Computed values

## GaAl$_4$PAs$_4$ (Cm, No. 8)
PBEsol results
mean atomic volume: 22.3 Å³/atom

## KNi$_2$TeSe (Cmcm, No. 63)
PBEsol results
mean atomic volume: 21.1 Å³/atom